Q: What does the RPA on the spins' coupling (on r2SCAN+U's orbitals) give for cubic Fe₄SiCl₁₂F₄ [#216]?
A: The lead of parallel spins by the RPA is -83 meV per magnetic atom and the coupling across one anion by the RPA is -20.7 meV.

Task: estimate the the RPA on the spins' coupling (on r2SCAN+U's orbitals) result for tetragonal BaSr₂Tc₃O₉ [#139].
Answer: lead of parallel spins by the RPA -417 meV per magnetic atom and coupling across one anion by the RPA -69.5 meV